Relaxed structures from a DFT study of Ir on Co's site at the basal ⟨a⟩ edge dislocation in Co (P63/mmc)

They can include metastable forms and reference structures, such as a clean host or a free molecule. Learned potentials proposed many of the starting structures, and made any amorphous part.

The defect in the dipole's cell (Co743Ir, net moment 1233.8 μB), relaxed in RPBE with the first 510 atoms held:
744
Lattice="39.1538 0 0 0.0682 24.4975 2.1788 0 0 8.7151" pbc="T T T"
Co 9.427 5.296 0.511
Co 12.111 5.293 0.528
Co 4.012 5.225 0.642
Co 6.728 5.303 0.561
Co 14.832 5.261 0.603
Co 19.924 0.987 0.742
Co 38.115 0.956 0.746
Co 1.569 1.085 0.725
Co 17.309 1.12 0.718
Co 4.181 1.202 0.7
Co 14.694 1.227 0.691
Co 6.795 1.272 0.68
Co 9.428 1.291 0.673
Co 12.07 1.279 0.676
Co 22.678 4.904 0.705
Co 35.397 4.888 0.71
Co 20.113 5.01 0.694
Co 37.952 4.985 0.704
Co 1.378 5.101 0.686
Co 17.511 5.135 0.667
Co 5.88 9.446 0.857
Co 10.704 9.447 0.927
Co 8.297 9.457 0.914
Co 13.114 9.45 0.887
Co 8.098 3.301 1.234
Co 10.758 3.294 1.22
Co 2.815 3.167 1.345
Co 16.056 3.208 1.316
Co 5.452 3.277 1.287
Co 13.414 3.287 1.257
Co 0.197 3.033 1.391
Co 18.688 3.068 1.37
Co 26.546 6.84 1.409
Co 29.05 6.818 1.407
Co 31.555 6.834 1.409
Co 24.046 6.899 1.417
Co 34.058 6.886 1.416
Co 21.556 6.989 1.432
Co 36.555 6.968 1.428
Co 39.034 7.077 1.449
Co 26.615 10.937 1.364
Co 29.065 10.918 1.356
Co 31.516 10.929 1.363
Co 24.162 10.996 1.392
Co 33.972 10.98 1.388
Co 21.711 11.099 1.433
Co 36.426 11.074 1.426
Co 19.091 7.109 1.463
Co 2.326 7.209 1.496
Co 16.668 7.256 1.538
Co 19.27 11.233 1.478
Co 38.873 11.199 1.466
Co 2.159 11.333 1.507
Co 16.831 11.371 1.524
Co 38.774 15.333 1.453
Co 19.377 15.364 1.459
Co 2.073 15.455 1.482
Co 4.541 15.55 1.504
Co 16.923 15.485 1.489
Co 7.018 15.61 1.521
Co 9.498 15.634 1.53
Co 11.977 15.621 1.527
Co 14.454 15.571 1.511
Co 4.726 7.351 1.606
Co 4.603 11.448 1.552
Co 7.053 11.51 1.598
Co 9.497 11.519 1.625
Co 11.937 11.513 1.614
Co 14.385 11.471 1.573
Co 7.105 7.394 1.748
Co 14.284 7.38 1.679
Co 9.499 7.357 1.81
Co 11.901 7.366 1.789
Co 8.084 5.301 2.708
Co 10.768 5.293 2.689
Co 13.466 5.29 2.739
Co 2.685 5.163 2.847
Co 16.184 5.202 2.819
Co 5.364 5.279 2.782
Co 24.104 8.946 2.848
Co 26.58 8.887 2.831
Co 29.059 8.865 2.824
Co 31.539 8.88 2.83
Co 34.017 8.931 2.846
Co 36.408 13.135 2.837
Co 21.736 13.16 2.842
Co 0.264 1.021 2.915
Co 2.875 1.147 2.892
Co 18.617 1.054 2.909
Co 5.487 1.244 2.867
Co 16.001 1.18 2.883
Co 8.109 1.286 2.854
Co 10.75 1.288 2.852
Co 13.384 1.26 2.861
Co 36.673 4.933 2.886
Co 0.084 5.042 2.875
Co 21.398 4.954 2.88
Co 18.818 5.07 2.862
Co 21.639 9.041 2.872
Co 36.488 9.019 2.867
Co 38.945 9.135 2.894
Co 19.189 9.169 2.905
Co 2.234 9.27 2.934
Co 19.297 13.301 2.887
Co 38.848 13.268 2.879
Co 2.138 13.397 2.919
Co 16.854 13.429 2.932
Co 19.474 17.422 2.902
Co 38.682 17.392 2.898
Co 2 17.507 2.923
Co 17 17.535 2.927
Co 4.494 17.596 2.936
Co 14.507 17.618 2.94
Co 6.996 17.656 2.944
Co 9.501 17.681 2.947
Co 12.005 17.668 2.946
Co 1.774 21.559 2.94
Co 17.234 21.588 2.938
Co 4.356 21.657 2.92
Co 6.929 21.723 2.91
Co 12.077 21.736 2.91
Co 14.652 21.68 2.919
Co 9.502 21.751 2.907
Co 16.754 9.315 2.956
Co 4.665 9.403 2.997
Co 14.325 9.43 3.032
Co 4.591 13.5 2.958
Co 14.402 13.522 2.971
Co 7.047 13.562 2.987
Co 9.499 13.581 2.998
Co 11.949 13.57 2.994
Co 9.501 9.449 3.107
Co 7.091 9.462 3.068
Co 11.908 9.45 3.091
Co 6.774 3.299 3.437
Co 9.428 3.297 3.399
Co 12.088 3.293 3.412
Co 1.503 3.099 3.549
Co 17.375 3.14 3.523
Co 4.133 3.23 3.496
Co 14.736 3.26 3.465
Co 27.841 10.923 3.537
Co 30.29 10.92 3.536
Co 19.995 3.001 3.57
Co 38.051 2.971 3.586
Co 27.798 6.824 3.586
Co 30.302 6.821 3.586
Co 22.799 6.94 3.602
Co 25.295 6.865 3.591
Co 32.807 6.855 3.591
Co 35.308 6.923 3.6
Co 20.319 7.046 3.622
Co 37.798 7.02 3.615
Co 1.109 7.141 3.646
Co 32.744 10.949 3.552
Co 22.936 11.042 3.591
Co 25.389 10.961 3.555
Co 35.2 11.022 3.585
Co 37.65 11.134 3.625
Co 20.49 11.164 3.634
Co 20.598 15.294 3.617
Co 37.553 15.265 3.612
Co 0.845 15.397 3.647
Co 3.142 19.59 3.646
Co 15.861 19.616 3.647
Co 5.689 19.667 3.643
Co 8.231 19.712 3.642
Co 10.772 19.718 3.642
Co 13.314 19.685 3.644
Co 0.411 23.512 3.613
Co 18.601 23.545 3.607
Co 3.012 23.633 3.595
Co 5.606 23.722 3.579
Co 13.402 23.739 3.573
Co 15.998 23.662 3.589
Co 8.2 23.768 3.565
Co 10.802 23.773 3.561
Co 17.873 7.18 3.671
Co 3.531 7.281 3.721
Co 0.939 11.266 3.665
Co 18.051 11.304 3.68
Co 3.38 11.396 3.708
Co 15.61 11.429 3.727
Co 18.152 15.428 3.654
Co 3.305 15.506 3.672
Co 15.69 15.533 3.68
Co 5.779 15.585 3.692
Co 8.258 15.627 3.706
Co 10.738 15.632 3.709
Co 13.216 15.601 3.699
Co 0.583 19.487 3.654
Co 18.421 19.517 3.656
Co 15.473 7.331 3.782
Co 5.828 11.487 3.755
Co 8.277 11.519 3.794
Co 10.717 11.517 3.803
Co 13.16 11.499 3.775
Co 5.916 7.396 3.861
Co 13.095 7.382 3.925
Co 8.299 7.373 3.97
Co 10.701 7.354 3.988
Co 6.728 5.302 4.919
Co 9.427 5.296 4.868
Co 12.111 5.294 4.886
Co 14.694 1.227 5.049
Co 6.795 1.272 5.037
Co 9.428 1.291 5.031
Co 12.07 1.279 5.034
Co 1.378 5.101 5.043
Co 17.511 5.135 5.024
Co 4.011 5.226 4.999
Co 14.831 5.261 4.96
Co 25.342 8.911 5.017
Co 27.82 8.871 5.004
Co 30.299 8.868 5.004
Co 32.779 8.901 5.016
Co 22.87 8.989 5.038
Co 35.254 8.971 5.035
Co 22.956 13.097 4.997
Co 35.186 13.076 4.993
Co 20.517 13.23 5.044
Co 37.628 13.2 5.037
Co 19.924 0.987 5.099
Co 38.115 0.956 5.104
Co 1.569 1.085 5.083
Co 17.309 1.12 5.075
Co 4.181 1.202 5.058
Co 22.678 4.904 5.063
Co 35.397 4.888 5.068
Co 20.113 5.01 5.052
Co 37.952 4.985 5.061
Co 20.412 9.102 5.065
Co 37.719 9.074 5.058
Co 1.014 9.201 5.09
Co 17.97 9.241 5.106
Co 3.45 9.34 5.14
Co 0.915 13.334 5.078
Co 18.077 13.368 5.088
Co 3.363 13.453 5.117
Co 15.628 13.481 5.131
Co 0.76 17.452 5.092
Co 18.241 17.482 5.096
Co 3.245 17.555 5.109
Co 5.744 17.63 5.119
Co 13.257 17.647 5.123
Co 15.755 17.58 5.113
Co 8.248 17.673 5.125
Co 10.753 17.679 5.126
Co 0.477 21.499 5.134
Co 18.531 21.53 5.132
Co 3.067 21.612 5.108
Co 15.941 21.639 5.106
Co 5.642 21.695 5.093
Co 8.215 21.742 5.087
Co 10.789 21.749 5.087
Co 13.364 21.713 5.092
Co 5.88 9.446 5.214
Co 15.539 9.382 5.171
Co 13.114 9.45 5.245
Co 5.819 13.536 5.153
Co 8.274 13.576 5.174
Co 10.724 13.579 5.176
Co 13.175 13.552 5.164
Co 10.704 9.447 5.285
Co 8.297 9.457 5.272
Co 5.452 3.278 5.645
Co 8.099 3.301 5.591
Co 10.759 3.294 5.577
Co 13.414 3.287 5.615
Co 0.197 3.033 5.748
Co 18.688 3.068 5.727
Co 2.815 3.167 5.703
Co 16.056 3.208 5.674
Co 26.615 10.937 5.722
Co 29.065 10.918 5.714
Co 31.516 10.929 5.72
Co 24.162 10.996 5.749
Co 33.972 10.98 5.746
Co 6.902 23.75 5.75
Co 9.5 23.775 5.739
Co 12.103 23.761 5.744
Co 26.546 6.84 5.767
Co 29.05 6.818 5.765
Co 31.555 6.834 5.767
Co 24.046 6.899 5.774
Co 34.058 6.886 5.774
Co 21.556 6.989 5.789
Co 36.555 6.968 5.786
Co 19.091 7.109 5.82
Co 39.034 7.077 5.806
Co 21.711 11.099 5.791
Co 36.426 11.074 5.784
Co 19.27 11.233 5.835
Co 38.873 11.199 5.823
Co 38.774 15.333 5.81
Co 19.377 15.364 5.816
Co 2.073 15.455 5.839
Co 16.923 15.485 5.847
Co 1.865 19.542 5.828
Co 4.416 19.633 5.823
Co 17.138 19.57 5.829
Co 6.96 19.694 5.821
Co 9.501 19.72 5.82
Co 12.043 19.706 5.822
Co 14.587 19.655 5.824
Co 1.712 23.575 5.783
Co 17.298 23.608 5.777
Co 4.309 23.683 5.766
Co 14.7 23.706 5.76
Co 2.326 7.209 5.854
Co 16.668 7.256 5.895
Co 2.159 11.333 5.865
Co 4.603 11.448 5.91
Co 16.831 11.371 5.882
Co 14.385 11.471 5.93
Co 4.541 15.55 5.861
Co 7.018 15.61 5.879
Co 9.498 15.634 5.888
Co 11.977 15.621 5.884
Co 14.454 15.571 5.869
Co 4.726 7.352 5.964
Co 14.284 7.38 6.036
Co 7.053 11.51 5.956
Co 9.497 11.519 5.982
Co 11.937 11.513 5.972
Co 7.105 7.393 6.106
Co 11.901 7.366 6.147
Co 9.498 7.357 6.167
Co 10.768 5.293 7.047
Co 5.364 5.28 7.14
Co 8.084 5.301 7.065
Co 13.467 5.29 7.097
Co 2.875 1.147 7.249
Co 5.487 1.244 7.225
Co 16.001 1.18 7.24
Co 8.109 1.286 7.211
Co 10.75 1.288 7.21
Co 13.385 1.26 7.218
Co 36.673 4.933 7.244
Co 0.084 5.042 7.233
Co 21.398 4.954 7.237
Co 18.818 5.07 7.22
Co 2.685 5.163 7.205
Co 16.184 5.202 7.176
Co 24.104 8.946 7.205
Co 26.58 8.887 7.188
Co 29.059 8.865 7.181
Co 31.539 8.88 7.188
Co 34.017 8.931 7.204
Co 21.639 9.041 7.229
Co 36.488 9.019 7.225
Co 36.408 13.135 7.194
Co 21.736 13.16 7.199
Co 19.297 13.3 7.245
Co 38.848 13.268 7.237
Co 0.264 1.021 7.273
Co 18.617 1.054 7.266
Co 38.945 9.135 7.252
Co 19.189 9.169 7.262
Co 2.234 9.27 7.291
Co 16.754 9.314 7.314
Co 2.138 13.397 7.276
Co 16.854 13.429 7.289
Co 4.591 13.5 7.315
Co 14.402 13.522 7.328
Co 7.047 13.562 7.345
Co 19.474 17.422 7.259
Co 38.682 17.392 7.256
Co 2 17.507 7.28
Co 17.001 17.535 7.285
Co 4.494 17.596 7.293
Co 14.507 17.618 7.297
Co 6.996 17.656 7.302
Co 9.501 17.681 7.305
Co 12.005 17.668 7.304
Co 1.774 21.558 7.298
Co 17.234 21.588 7.296
Co 4.356 21.658 7.278
Co 6.929 21.723 7.268
Co 12.077 21.736 7.267
Co 14.652 21.68 7.276
Co 9.502 21.751 7.265
Co 4.665 9.403 7.354
Co 14.325 9.43 7.389
Co 7.091 9.461 7.426
Co 11.908 9.45 7.449
Co 9.499 13.581 7.356
Co 11.949 13.57 7.351
Co 9.501 9.449 7.464
Co 6.773 3.299 7.794
Co 9.428 3.296 7.756
Co 12.088 3.293 7.769
Co 14.736 3.26 7.823
Co 19.995 3.001 7.927
Co 38.051 2.971 7.944
Co 1.503 3.099 7.906
Co 17.375 3.14 7.881
Co 4.133 3.23 7.853
Co 27.798 6.824 7.944
Co 30.302 6.821 7.944
Co 25.295 6.865 7.948
Co 32.807 6.855 7.948
Co 27.841 10.923 7.894
Co 30.29 10.92 7.894
Co 32.744 10.949 7.909
Co 22.936 11.042 7.948
Co 25.389 10.961 7.912
Co 35.2 11.022 7.943
Co 5.605 23.722 7.937
Co 13.402 23.739 7.93
Co 15.998 23.662 7.947
Co 8.2 23.768 7.922
Co 10.802 23.773 7.919
Co 22.799 6.94 7.959
Co 35.308 6.923 7.958
Co 20.319 7.046 7.98
Co 37.798 7.02 7.973
Co 1.109 7.141 8.003
Co 17.873 7.18 8.028
Co 37.65 11.134 7.982
Co 20.49 11.164 7.992
Co 0.939 11.266 8.022
Co 18.051 11.304 8.037
Co 20.598 15.294 7.975
Co 37.553 15.265 7.969
Co 0.845 15.397 8.005
Co 18.152 15.428 8.011
Co 3.305 15.506 8.03
Co 15.69 15.532 8.037
Co 5.779 15.585 8.049
Co 0.583 19.487 8.012
Co 18.421 19.517 8.013
Co 3.142 19.59 8.003
Co 15.861 19.616 8.005
Co 5.689 19.667 8
Co 8.231 19.712 7.999
Co 10.772 19.718 8
Co 13.314 19.685 8.001
Co 0.411 23.512 7.971
Co 18.601 23.545 7.965
Co 3.012 23.633 7.953
Co 3.531 7.281 8.078
Co 15.473 7.33 8.139
Co 3.38 11.396 8.066
Co 15.61 11.429 8.085
Co 5.828 11.487 8.112
Co 13.16 11.5 8.132
Co 8.258 15.627 8.063
Co 10.738 15.632 8.067
Co 13.216 15.601 8.056
Co 5.916 7.397 8.218
Co 8.276 11.519 8.152
Co 10.717 11.517 8.16
Co 8.298 7.372 8.327
Co 10.701 7.354 8.346
Co 13.095 7.382 8.282
Co 35.186 13.076 9.35
Co 25.342 8.911 9.374
Co 27.82 8.871 9.362
Co 30.299 8.868 9.361
Co 32.779 8.901 9.373
Co 22.87 8.989 9.395
Co 35.254 8.971 9.392
Co 20.412 9.102 9.423
Co 37.719 9.074 9.416
Co 1.014 9.201 9.448
Co 22.956 13.097 9.354
Co 20.517 13.23 9.401
Co 37.628 13.2 9.395
Co 0.915 13.334 9.435
Co 18.077 13.368 9.446
Co 0.76 17.452 9.449
Co 5.642 21.695 9.45
Co 8.215 21.742 9.444
Co 10.789 21.749 9.444
Co 13.364 21.713 9.449
Co 17.97 9.241 9.464
Co 3.45 9.34 9.498
Co 15.539 9.382 9.529
Co 3.363 13.453 9.475
Co 5.819 13.536 9.511
Co 15.628 13.481 9.489
Co 8.274 13.576 9.531
Co 10.724 13.579 9.534
Co 13.175 13.551 9.521
Co 18.241 17.482 9.453
Co 3.245 17.555 9.466
Co 5.744 17.63 9.477
Co 13.257 17.647 9.48
Co 15.755 17.58 9.471
Co 8.248 17.673 9.482
Co 10.753 17.679 9.484
Co 0.477 21.499 9.492
Co 18.531 21.53 9.49
Co 3.066 21.612 9.465
Co 15.941 21.639 9.463
Co 1.712 23.575 10.14
Co 17.298 23.608 10.134
Co 4.309 23.683 10.124
Co 6.902 23.75 10.108
Co 14.7 23.706 10.117
Co 9.5 23.776 10.097
Co 12.103 23.761 10.102
Co 1.865 19.542 10.185
Co 4.416 19.632 10.18
Co 17.138 19.57 10.187
Co 6.96 19.694 10.178
Co 9.501 19.72 10.178
Co 12.043 19.706 10.179
Co 14.587 19.655 10.181
Co 25.226 4.83 0.71
Co 27.769 4.787 0.712
Co 30.311 4.784 0.713
Co 32.853 4.82 0.712
Co 27.723 0.739 0.8
Co 30.328 0.735 0.8
Co 25.123 0.778 0.777
Co 32.926 0.765 0.778
Co 35.518 0.843 0.762
Co 22.527 0.865 0.76
Co 24.245 15.09 1.344
Co 33.904 15.073 1.34
Co 23.878 2.839 1.432
Co 26.453 2.777 1.443
Co 29.031 2.753 1.447
Co 31.608 2.769 1.446
Co 34.18 2.824 1.438
Co 21.294 2.94 1.408
Co 36.757 2.915 1.42
Co 21.816 15.221 1.414
Co 36.335 15.195 1.409
Co 29.077 17.132 2.54
Co 26.677 17.098 2.59
Co 31.478 17.09 2.589
Co 26.627 12.987 2.748
Co 29.07 12.974 2.729
Co 31.513 12.979 2.747
Co 24.301 17.14 2.721
Co 33.855 17.121 2.717
Co 24.178 13.046 2.793
Co 33.964 13.029 2.79
Co 21.909 17.282 2.844
Co 36.247 17.256 2.84
Co 23.826 0.815 2.948
Co 34.222 0.798 2.949
Co 21.226 0.923 2.93
Co 36.816 0.897 2.933
Co 26.498 4.803 2.891
Co 29.041 4.78 2.892
Co 31.582 4.796 2.892
Co 34.125 4.85 2.89
Co 23.953 4.863 2.886
Co 26.421 0.749 2.966
Co 29.026 0.721 2.975
Co 31.63 0.741 2.967
Co 22.453 21.326 3.018
Co 35.712 21.302 3.018
Co 38.331 21.435 2.972
Co 19.832 21.465 2.97
Co 25.085 21.222 3.076
Co 33.081 21.208 3.075
Co 27.719 21.198 3.155
Co 30.448 21.192 3.156
Co 27.871 15.04 3.433
Co 30.277 15.036 3.432
Co 25.456 15.048 3.487
Co 32.693 15.035 3.484
Co 25.168 2.803 3.617
Co 27.744 2.756 3.623
Co 30.319 2.752 3.624
Co 32.893 2.791 3.622
Co 22.589 2.885 3.601
Co 35.466 2.865 3.609
Co 35.12 15.128 3.557
Co 23.03 15.151 3.561
Co 21.21 23.412 3.63
Co 36.959 23.385 3.635
Co 34.507 19.246 3.727
Co 23.651 19.266 3.727
Co 21.006 19.396 3.677
Co 37.153 19.368 3.676
Co 26.436 23.232 3.68
Co 29.088 23.203 3.678
Co 31.739 23.222 3.681
Co 23.822 23.297 3.656
Co 34.351 23.278 3.659
Co 26.366 19.193 3.803
Co 29.079 19.199 3.831
Co 31.793 19.184 3.803
Co 27.877 17.13 4.725
Co 30.278 17.127 4.725
Co 25.49 17.104 4.825
Co 32.666 17.091 4.823
Co 25.403 13.009 4.949
Co 27.849 12.978 4.913
Co 30.291 12.974 4.912
Co 32.738 12.996 4.947
Co 23.11 17.207 4.97
Co 35.046 17.184 4.967
Co 27.722 0.731 5.148
Co 30.33 0.727 5.149
Co 25.122 0.776 5.134
Co 32.928 0.763 5.135
Co 35.518 0.843 5.12
Co 22.527 0.865 5.117
Co 25.226 4.829 5.067
Co 27.77 4.786 5.069
Co 30.311 4.783 5.07
Co 32.853 4.819 5.07
Co 37.458 17.325 5.055
Co 20.698 17.354 5.058
Co 34.396 21.244 5.226
Co 23.769 21.264 5.226
Co 21.139 21.396 5.171
Co 37.024 21.368 5.172
Co 26.404 21.2 5.283
Co 29.084 21.199 5.305
Co 31.763 21.191 5.282
Co 26.667 15.041 5.633
Co 29.074 15.039 5.6
Co 31.482 15.032 5.631
Co 24.244 15.088 5.702
Co 33.905 15.071 5.699
Co 29.032 2.749 5.803
Co 23.88 2.84 5.789
Co 26.456 2.776 5.799
Co 31.606 2.768 5.801
Co 34.179 2.824 5.795
Co 21.294 2.94 5.766
Co 36.757 2.915 5.778
Co 21.815 15.221 5.771
Co 36.335 15.195 5.766
Co 38.45 19.429 5.841
Co 19.708 19.458 5.842
Co 33.044 23.24 5.848
Co 22.517 23.349 5.821
Co 25.13 23.254 5.846
Co 35.654 23.326 5.826
Co 38.263 23.448 5.802
Co 19.904 23.479 5.797
Co 25.012 19.216 5.944
Co 33.146 19.201 5.944
Co 22.318 19.331 5.876
Co 35.841 19.306 5.875
Co 27.762 23.212 5.853
Co 30.414 23.207 5.853
Co 27.733 19.196 5.997
Co 30.427 19.19 5.997
Co 26.682 17.118 6.941
Co 29.078 17.122 6.888
Co 31.473 17.111 6.94
Co 26.627 12.988 7.106
Co 29.07 12.975 7.086
Co 31.513 12.98 7.105
Co 33.963 13.03 7.149
Co 24.303 17.137 7.079
Co 33.853 17.119 7.075
Co 26.498 4.803 7.247
Co 29.04 4.778 7.249
Co 31.582 4.796 7.248
Co 23.952 4.864 7.244
Co 34.125 4.851 7.247
Co 24.178 13.047 7.151
Co 21.91 17.282 7.202
Co 36.246 17.256 7.198
Co 29.026 0.731 7.331
Co 23.824 0.817 7.305
Co 26.415 0.76 7.318
Co 31.635 0.751 7.319
Co 34.223 0.799 7.307
Co 21.226 0.923 7.287
Co 36.816 0.897 7.291
Co 38.331 21.435 7.329
Co 19.832 21.465 7.328
Co 25.089 21.222 7.434
Co 27.729 21.198 7.441
Co 30.437 21.194 7.44
Co 33.077 21.208 7.434
Co 22.454 21.326 7.376
Co 35.711 21.302 7.376
Co 27.871 15.04 7.788
Co 30.277 15.036 7.788
Co 32.69 15.041 7.84
Co 25.458 15.054 7.843
Co 23.03 15.149 7.919
Co 35.12 15.127 7.914
Co 25.165 2.807 7.976
Co 27.742 2.758 7.983
Co 30.321 2.755 7.984
Co 32.895 2.795 7.98
Co 22.588 2.886 7.958
Co 35.467 2.866 7.967
Co 21.006 19.396 8.034
Co 37.152 19.368 8.033
Co 26.441 23.228 8.03
Co 29.087 23.219 8.026
Co 31.735 23.219 8.03
Co 23.824 23.296 8.013
Co 34.349 23.277 8.017
Co 21.21 23.412 7.987
Co 36.959 23.384 7.992
Co 34.503 19.245 8.084
Co 23.654 19.266 8.084
Co 26.373 19.203 8.154
Co 29.076 19.169 8.169
Co 31.787 19.194 8.154
Co 27.878 17.122 9.085
Co 30.277 17.118 9.084
Co 25.492 17.112 9.182
Co 32.663 17.1 9.179
Co 25.402 13.01 9.306
Co 27.849 12.977 9.27
Co 30.29 12.974 9.269
Co 32.738 12.997 9.303
Co 23.111 17.206 9.327
Co 35.045 17.184 9.324
Co 37.458 17.325 9.412
Co 20.698 17.354 9.415
Co 21.139 21.396 9.529
Co 37.024 21.368 9.529
Co 26.402 21.207 9.636
Co 31.765 21.196 9.637
Co 34.394 21.245 9.583
Co 23.771 21.265 9.582
Ir 29.084 21.203 9.667
Co 26.666 15.037 9.989
Co 29.074 15.041 9.961
Co 31.482 15.029 9.987
Co 22.318 19.331 10.233
Co 35.84 19.306 10.232
Co 38.45 19.428 10.199
Co 19.708 19.458 10.2
Co 33.047 23.244 10.206
Co 22.516 23.35 10.179
Co 25.127 23.258 10.204
Co 27.73 23.255 10.229
Co 30.445 23.251 10.23
Co 35.654 23.326 10.183
Co 38.262 23.448 10.16
Co 19.905 23.479 10.154
Co 25.01 19.219 10.303
Co 33.148 19.204 10.303
Co 27.694 19.161 10.378
Co 30.465 19.156 10.378
